Computed values

Within PBEsol on r²SCAN geometries, substitutional Ti on the Ta site in amorphous Ta39Al14N47 (mean over sites) (remark: not checked against measurements; a learned potential made the glass; sites were chosen for an easy hop of the host's atom) is found to have a binding energy to a neighbouring Ta vacancy (positive if they attract) of -0.21 eV, a barrier to hop into a neighbouring Ta vacancy of 1.03 eV and an activation energy of the vacancy hop relative to Ta's own (barrier difference less binding) of -0.28 eV.